Q: What does r2SCAN meta-GGA give for NaScP2S6 (space group Fdd2) (T/K = 300)?
A: The frequency at 50% cumulative lattice thermal conductivity is 35 cm-1 and the frequency at 90% cumulative lattice thermal conductivity is 96 cm-1.

Task: estimate the r2SCAN+rVV10 result for Ba2P7Cl (space group P2_1/m) (T/K = 300).
Answer: frequency at 50% cumulative lattice thermal conductivity 34 cm-1 and frequency at 90% cumulative lattice thermal conductivity 111 cm-1

Task: estimate the r2SCAN+U result for ordered spinel LiFe5O8 (T/K = 600).
Answer: frequency at 50% cumulative lattice thermal conductivity 52 cm-1 and frequency at 90% cumulative lattice thermal conductivity 105 cm-1

Task: estimate the r2SCAN+rVV10 result for BiGaTe (space group Pm) (T/K = 300).
Answer: frequency at 50% cumulative lattice thermal conductivity 27 cm-1 and frequency at 90% cumulative lattice thermal conductivity 73 cm-1